r²SCAN predicts that CaMgSi2P4 (I-4) has a refractive index n⊥ for polarisation normal to c of 2.944 and a refractive index for polarisation parallel to the c-axis of 2.863.

r²SCAN predicts that Li3NbO4 (trilithium niobate) (Pmn21) has a refractive index for light polarized along the a axis of 1.748, a refractive index nb (E ∥ b) of 1.724 and a refractive index for polarisation parallel to the c-axis of 1.785.

r²SCAN gives AlPSe3S (P1) a RI for light linearly polarised in the direction θ = 70° (from z), φ = 67° (from x) of 2.367, a RI for light linearly polarised in the direction θ = 77° (from z), φ = 162° (from x) of 2.409 and a RI for light linearly polarised in the direction θ = 24° (from z), φ = −76° (from x) of 2.445.

r²SCAN gives MgZnS2 (Pna21) a refractive index for light polarized along the a axis of 2.115, a refractive index nb (E ∥ b) of 2.109 and a refractive index for polarisation parallel to the c-axis of 2.131.